Simulation summary

Sn2Hg3Cs2S8 [P-1], Bi dopant on a Hg site (Bi_Hg) (3-fold site), 1 in 6; MS1 (remark: doubtful: it includes the strain energy of another functional's geometry); substitution energy 1.37 eV
Al2Ni2Y [I4/mmm]; DFT-HSE06 (remark: doubtful: it includes the strain energy of another functional's geometry); energy of formation -0.62 eV per atom
MnScGe [P4/nmm], (001) face, 20.2 Å film; DFT-PBEsol; surface energy 1.03 J/m²
MoTiSTe3 [P3m1], neutral native Te interstitial (Te_i), 54-atom cell; DFT-HSE06; computed widest gap near the Fermi level 0.386 eV; computed gap between filled and empty levels 0.386 eV
AlSiO3, (10-10) film, about 8 Å thick (on the ordered crystal's own axes); mBEEF; computed smallest direct gap 4.272 eV
CuY2Ge6 [Amm2]; DFT (LDA); density of states within about 0.2 eV of the Fermi level 0.224 states/eV per atom
AlNiSc2, (110) film, about 9 Å thick, with In for the outermost Al; DFT-r2SCAN; computed band gap 0.00 eV
NaZnP [P63/mmc], neutral Kr interstitial, 24-atom cell, from the pure elements; rev-vdW-DF2 (remark: doubtful: it includes the strain energy of another functional's geometry); defect formation energy 2.66 eV
Ag3Al [P4/mmm], neutral Al vacancy, 32-atom cell, Al-rich; MACE-MPA-0 (machine-learned potential); defect formation energy 0.39 eV
Cs4HClBr2 [P2/m], Te dopant on a Cl site (Te_Cl), 1 in 4; DFT-PBEsol; substitution energy 3.66 eV
CoPt2Ni3 [Cm]; DFT-r2SCAN; shortest distance between two atoms 2.529 Å
In5Cu [I4/mcm], (100) face, 3.5 Å film; r²SCAN+SOC; work function 4.07 eV
CuAg3 [P4/nmm], neutral native Cu interstitial (Cu_i), 32-atom cell, Cu-rich; DFT (LDA) (remark: doubtful: it includes the strain energy of another functional's geometry); defect formation energy 1.74 eV
Cs5CuBi2 [R-3m], (10-10) surface, 5.6 Å film; DFT-PBEsol; work function 1.73 eV
NbRb2I6 [Fm-3m]; DFT-PBEsol; energy of formation -1.11 eV per atom
CaV2O6 (calcium metavanadate) [C2/c], (001) face, 11.1 Å film; DFT-HSE06; electron affinity 3.71 eV
TiNbMo5 [Fmm2], (010) surface, 11.2 Å film; optPBE-vdW; density of states within about 0.2 eV of the Fermi level 0.950 states/eV per atom
ReMo3S4Se4 [P3m1], I dopant on a Se site (I_Se) (site 3 of 4), 1 in 12; r²SCAN+D3(BJ); substitution energy 1.72 eV
Pb6S2SeTe3 [C2/m], (010) face, 19.7 Å film; DFT (LDA); ionization potential 4.78 eV
Ga2Cu2STe3 [C2]; DFT-HSE06; computed widest gap near the Fermi level 1.437 eV; computed gap between filled and empty levels 1.437 eV
NiGaO3 [R-3], (100) surface, 8.2 Å film; DFT-HSE06; computed band gap 1.45 eV
NiTiHf2 [P4/mmm], (110) face, 8.8 Å film; DFT-PBEsol; density of states within about 0.2 eV of the Fermi level 1.170 states/eV per atom
Sr2CoReO6 [P21/c], (010) surface, 11.0 Å film; BEEF-vdW (remark: not the ground state; doubtful); largest spin moment on one atom 2.325 μB
PdPt5 [P4/mmm], neutral interstitial B atom (B_i), 24-atom cell; LDA (VWN); density of states within about 0.4 eV of the Fermi level 1.420 states/eV per atom